First-principles data

When the (11-20) face of KPrTe2 (space group #166) (4.6 Å thick film) is calculated with PBEsol+U (remark: doubtful: it includes the strain energy of another functional's geometry), the specific surface energy is 0.1 J m⁻².

We ran BEEF-vdW on the (11-20) face of AgPtRu2 (space group #160) (6.8 Å thick film) (remark: doubtful: it includes the strain energy of another functional's geometry) and found that its specific surface energy is 2.0 J m⁻².

We ran r²SCAN+SOC on the (11-20) surface of FrZnAs (space group P-6m2) (6.4 Å film) (remark: doubtful: it includes the strain energy of another functional's geometry) and found that its specific surface energy is 0.3 J m⁻².

We ran MEAM (force field) on the (11-20) face of Ni7Pd (space group #166) (5.0 Å thick film) and found that its specific surface energy is 1.9 J m⁻².

When the (100) surface of Ca2AlF8 (space group C2/m) (8.8 Å film) is calculated with mBEEF (remark: doubtful: it includes the strain energy of another functional's geometry), the specific surface energy is 0.7 J m⁻².

We ran DFT-HSE06 on the (110) face of Fe2NiPt3 (space group #123) (7.6 Å thick film) (remark: doubtful: it includes the strain energy of another functional's geometry) and found that its specific surface energy is 1.9 J m⁻².

When the (101) face of Nb2Ru5Ti3 (space group #123) (6.0 Å thick film) is calculated with DFT-HSE06 (remark: doubtful: it includes the strain energy of another functional's geometry), the specific surface energy is 3.0 J m⁻².

We ran DFT-r2SCAN on the (11-20) face of NiRhRu4 (space group #156) (6.7 Å thick film) and found that its specific surface energy is 3.2 J m⁻².

We ran optPBE-vdW on the (11-20) face of KSe2V (space group #194) (5.2 Å thick film) (remark: doubtful: it includes the strain energy of another functional's geometry) and found that its specific surface energy is 0.4 J m⁻².

We ran DFT-PBEsol on the (100) face of BaGa3Mg (space group #119) (13.5 Å thick film) and found that its specific surface energy is 0.8 J m⁻².

When the (010) face of O2Y (space group #12) (9.3 Å thick film) is calculated with HISS (remark: doubtful: it includes the strain energy of another functional's geometry), the specific surface energy is 1.5 J m⁻².

When the (11-20) face of AlCNNb (space group #156) (8.1 Å thick film) is calculated with PET-MAD-S 1.6 (machine-learned potential), the specific surface energy is 1.9 J m⁻².